We ran r2SCAN on the (1 0 0) face of Nb3CrB7 (Cmcm) (top layer Nb3CrB7, then Nb3CrB7) and found that its direction-averaged surface stress (tensile positive) is 2.5 N/m. When the (1 0 1) face of Pd5ZnP (P4/mmm) (top layer half a layer of Pd, then Pd and Pd) is calculated with r2SCAN, the direction-averaged surface stress (tensile positive) is 1.8 N/m. When the (0 1 0) face of Y5S7 (C2/m) (top layer Y5S7, then Y5S7) is calculated with r2SCAN, the direction-averaged surface stress (tensile positive) is 0.7 N/m. We ran r2SCAN on the (0001) surface of YScZn2Sn2 (P63/mmc) (ending in half a plane of Y over Sn) and found that its direction-averaged surface stress (tensile positive) is -0.3 N/m. When the (0 0 1) face of LaPd2O4 (I4_1/a) (top layer half a layer of La, then 2 O) is calculated with r2SCAN, the direction-averaged surface stress (tensile positive) is -0.4 N/m. When the (001) surface of cotunnite-type CaH2 (Pnma) (ending in H over Ca) is calculated with r2SCAN, the direction-averaged surface stress (tensile positive) is -0.4 N/m. We ran r2SCAN on the (1 0 1) face of ZrTi2Al4 (I4/mmm) (top layer 2 Al, then Ti) and found that its direction-averaged surface stress (tensile positive) is 1.2 N/m. We ran r2SCAN+U+rVV10 on the (0 0 1) face of Rb2WCl6 (C2/m) (top layer RbCl3, then W) and found that its direction-averaged surface stress (tensile positive) is 0.0 N/m. We ran r2SCAN on the (0 0 1) face of Sr2MnReO6 double perovskite (top layer half a layer of Sr2O2, then 2 O, MnRe, 2 O, Sr2O2 and 2 O) and found that its direction-averaged surface stress (tensile positive) is 1.6 N/m. When the (0 0 1) face of Ca3Ga2O6 (I4/mmm) (top layer O, then Ca) is calculated with r2SCAN, the direction-averaged surface stress (tensile positive) is 2.1 N/m. When the (1 0 0) face of UAsP (P4/nmm) (top layer UAsP, then UAsP) is calculated with r2SCAN, the direction-averaged surface stress (tensile positive) is 0.8 N/m. We ran r2SCAN on the (2 0 -1) face of Ni3ZnB2 (C2/m) (top layer B, then Ni) and found that its direction-averaged surface stress (tensile positive) is 2.7 N/m. We ran r2SCAN on the (0 1 0) face of Dy3Fe2Si3 (Cmcm) (top layer 2 Dy, then 2 Si) and found that its direction-averaged surface stress (tensile positive) is 0.8 N/m. When the (1 0 0) face of Sn2IF3 (Cmcm) (top layer half a layer of Sn2IF3, then Sn2IF3) is calculated with r2SCAN, the direction-averaged surface stress (tensile positive) is 0.2 N/m. When the (2 0 -1) face of HfNbCoSi2 (C2/m) (top layer Hf, then NbSi) is calculated with r2SCAN, the direction-averaged surface stress (tensile positive) is 1.1 N/m. We ran r2SCAN on the (1 0 3) face of LaRh2Ge2 (I4/mmm) (top layer Rh, then Ge) and found that its direction-averaged surface stress (tensile positive) is -0.5 N/m. When the (0 0 1) face of Bi2FeO6 (P4_2/mnm) (top layer half a layer of FeO2, then BiO2) is calculated with r2SCAN, the direction-averaged surface stress (tensile positive) is -0.9 N/m. We ran r2SCAN on the (0 0 1) face of NbSiP (P4/nmm) (top layer P, then Nb) and found that its direction-averaged surface stress (tensile positive) is 1.1 N/m. When the (0 1 1) face of Y4PtS2 (Cmcm) (top layer Y (out of YS), then S (out of YS) and Y) is calculated with r2SCAN, the direction-averaged surface stress (tensile positive) is 0.0 N/m. We ran r2SCAN on the (10-10) surface of RhCu2 (P-3m1) (ending in half a plane of Rh over Cu) and found that its direction-averaged surface stress (tensile positive) is 1.2 N/m. We ran r2SCAN on the (0 1 0) face of La5NiGa2 (Pbam) (top layer half a layer of LaNi, then La) and found that its direction-averaged surface stress (tensile positive) is 0.8 N/m. When the (001) surface of Sc3NiSi3 (C2/m) (ending in ScSi over Sc) is calculated with r2SCAN, the direction-averaged surface stress (tensile positive) is 1.9 N/m. When the (10-10) face of CrPdP (P-62m) (top layer Cr, then P) is calculated with r2SCAN, the direction-averaged surface stress (tensile positive) is 1.2 N/m. When the (0 1 0) face of HgCN2 (P2_1/c) (top layer CN2, then Hg) is calculated with r2SCAN+rVV10, the direction-averaged surface stress (tensile positive) is 0.7 N/m. We ran r2SCAN on the (0 0 1) face of La2SnO2S3 (Pnma) (top layer half a layer of La4S6, then Sn) and found that its direction-averaged surface stress (tensile positive) is 0.0 N/m. We ran r2SCAN on the (1 1 0) face of MgTiIrAl (F-43m) (top layer MgTiIrAl, then MgTiIrAl) and found that its direction-averaged surface stress (tensile positive) is 2.4 N/m. When the (0 1 0) face of Ag2HgSiO4 (Fmm2) (top layer half a layer of Ag, then O) is calculated with r2SCAN, the direction-averaged surface stress (tensile positive) is 0.2 N/m. We ran r2SCAN on the (1 1 1) face of V2MoFe (Fm-3m) (top layer half a layer of Fe, then V) and found that its direction-averaged surface stress (tensile positive) is 1.0 N/m. We ran r2SCAN+rVV10 on the (1 1 1) face of NaCl-type ThSb (top layer half a layer of Sb, then Th) and found that its direction-averaged surface stress (tensile positive) is 1.3 N/m. We ran r2SCAN on the (111) surface of rock-salt AgF (Fm-3m) (ending in half a plane of F over Ag) and found that its direction-averaged surface stress (tensile positive) is 0.2 N/m. When the (10-10) face of Ca2PtZn6 (P-3m1) (top layer CaZn, then 2 Zn) is calculated with r2SCAN, the direction-averaged surface stress (tensile positive) is 0.5 N/m. We ran r2SCAN on the (10-14) face of BaPt3 (R-3m) (top layer Pt, then BaPt) and found that its direction-averaged surface stress (tensile positive) is 1.4 N/m.